DFT results

Task: estimate the DFT (r2SCAN) result for W2RuB2 [Cmmm].
Answer: total magnetic moment per atom 0.00 Bohr magnetons per atom

Q: What does r2SCAN+rVV10 give for FH<sub>6</sub>NaO<sub>6</sub>Te [R3]?
A: The enthalpy of formation is -1.33 eV per atom.

Q: What does r2SCANh give for chromous fluoride (CrF<sub>2</sub>) [Pbca]?
A: The calculated bandgap energy is 3.14 eV.

Q: What does DFT (r2SCAN) give for CdZnV2O6 [P-1]?
A: The largest atomic magnetic moment is 0.71 Bohr magnetons, the volume magnetization μ<sub>0M</sub> is 0.18 T and the E(lowest non-FM order) − E(FM) is 1 meV per magnetic atom.